DFT results

formula  symmetry  theory  plasma frequency [eV]  rms Fermi velocity [×10⁵ m/s]  resistivity times mean free path [×10⁻¹⁶ Ω m²]  lowest plasma frequency [eV]  highest plasma frequency [eV]  resistivity times mean free path along best axis [×10⁻¹⁶ Ω m²]
hexagonal Zr3Ti3GeSi2  No. 189  r2SCAN  2.64  2.84  21.3  1.66  3.92  9.74